Computed values

When an In atom (with a share of the trapped electrons; neighbours O at 2.11, 2.14, 2.21, 2.24 and 2.34 Å; nearest metal In at 3.03 Å; 4.46 Å from the defect) at interstitial H (charge -1; as a hydroxyl; nearest metals Ga at 2.4 Å, In at 2.8 Å, In at 2.8 Å, Ga at 2.9 Å and Zn at 2.9 Å) in low-density a-InGaZnO4 model with ρ = 5.53 g·cm⁻³ is calculated with HSE06 on r2SCAN geometries (remark: such values missed their lab check, which had only other elements; a learned potential made the glass; it may ionize in a larger cell; metals trap two of the electrons, and in HSE06 such forms are almost never as stable as charge +1; includes a lasting rearrangement of the glass), the ¹¹⁵In quadrupolar coupling constant C_Q is 155 MHz and the quadrupole asymmetry parameter η is 0.34.